## reaction Ru(acac)* + H* → Ru* + Hacac* on Ru(10-11), Hacac: acetylacetone (enol), acac: acetylacetonate
harmonic transition-state theory on rev-vdW-DF2 results
remark: this method missed its lab check on barriers; close to its periodic image, so may depend on the cell's size; the saddle is only one stage's, and another may be higher; DFT didn't follow the whole path
200 °C forward rate constant per site at unit coverages, log10(k/s⁻¹): -3.3
300 °C forward rate constant per site at unit coverages, log10(k/s⁻¹): -0.4
400 °C forward rate constant per site at unit coverages, log10(k/s⁻¹): 1.6
log10 of the reverse reaction rate per site in s⁻¹ at unit coverages and 300 °C: 6.2